DFT results

| Formula | Symmetry | System | Method | Remark | Result |
|---|---|---|---|---|---|
| tetragonal NbAl3 | I4/mmm | Ir_Nb defect | optB86b-vdW on r2SCAN geometries | not checked against measurements | defect formation energy of dissolved Ir, chemical potentials fixed by bulk Ir and bulk Nb 0.50 eV |
| Cu_i in amorphous WO3 | - | charge +2, Fermi level at the gap centre, ⟨lowest-energy site⟩ averaged over the simulation cells | PBEsol on r2SCAN geometries | not checked against measurements; a learned potential made the glass; the glass settled further in some cells | solution energy relative to bulk Cu -1.07 eV |